According to GGA-PBEsol, ZrCuNi₃Ga (space group R3m) (remark: doubtful: the cell and its end members may not have kept one structure) has an excess enthalpy over a mechanical mixture of F4̄3m ZrNi₄Ga and F4̄3m ZrCu₄Ga of -7.528 meV per atom.